GeSSe [C2], atomic ordering with I212121 symmetry; HSE06+D3(BJ); computed band gap 2.59 eV